Calculated properties

Within r²SCAN molecular dynamics, one impact of a neutral 25 eV Ar atom on Si(100)-(2×1) dimer rows capped with one Cl per dimer atom, 3.4 Cl per nm² swapped for F (along the normal, straight-in line passing 1.55 Å from F (z = +1.5 Å) and 1.89 Å from Si (z = 0), z from the top, slab at 0 K) (remark: not checked against measurements; one trajectory, not a mean) is found to have a number of unhealed bond breaks in the slab of 0.00. One impact of a neutral 5 eV H atom on rearranged form of bare β-Si3N4(0001) (incident along the normal, on a line that passes 1.78 Å from N 0.8 Å below the top and 0.46 Å from Si 1.9 Å below the top, slab at 0 K) was studied in PBEsol molecular dynamics (remark: not checked against measurements; one trajectory, not a mean), where its number of unhealed bond breaks in the slab equals 0.00. Within r²SCAN molecular dynamics, one impact of a neutral 25 eV Ar atom on Cl-exchanged α-quartz SiO2(0001) (9.7 geminal silanols per nm², 6.3 OH→Cl exchanges per nm²) (normal incidence, impact parameter 1.52 Å to Cl (0.7 Å above the top) and 1.33 Å to O (2.2 Å below the top), slab at 0 K) (remark: not checked against measurements; a longer run might end differently; one trajectory, not a mean) is found to have a number of unhealed bond breaks in the slab of 0.00. Within r²SCAN molecular dynamics, one impact of a neutral 25 eV Ar atom on initially bare monoclinic HfO2(-111), after adding 10.7 HF per nm² (perpendicular incidence, target point 0.1 Å from the highest Hf, line 1.08 Å from F lying 1.5 Å above the top and 1.79 Å from F lying 0.9 Å above the top, substrate at 0 K) (remark: not checked against measurements; a longer run might end differently; one trajectory, not a mean) is found to have a number of original slab bonds still broken between the remaining atoms after relaxation of 2 and a number of bonds created between the surviving slab atoms after relaxation of 3.